Simulation summary

Crystal  Space group  System  Theory  Result
MnFePtNi9  P3m1  -  GGA-PBE  cell parameter a 5.082 Å; unit cell dimension c 6.229 Å; volumetric mass density 9.940 g cm⁻³; ⟨d$_{NN}$⟩ 2.502 Å
ordered Sc$_{0.6}$In$_{0.4}$N  R$\bar{3}$m, no. 166  uniaxial [0001] strain of -1%  GGA-PBEsol  cell parameter a 3.228 Å; unit cell dimension c 38.79 Å; volumetric mass density 6.183 g cm⁻³; ⟨d$_{NN}$⟩ 2.258 Å; shortest In–neighbor distance in the first coordination shell 2.301 Å; longest In bond length in the first coordination shell 2.303 Å